Computed values

HSE predicts that the C_Si defect near the polar-face SiO2/4H-SiC interface (1.4 Å beneath the SiO2-covered (000-1) C face of 4H-SiC, interface 2, site coordinated to 4 C) (remark: one site in one model; this method missed its lab check) has a C-13 Fermi-contact coupling constant of the atom with the highest spin density, charge state +1 of 102.2 MHz.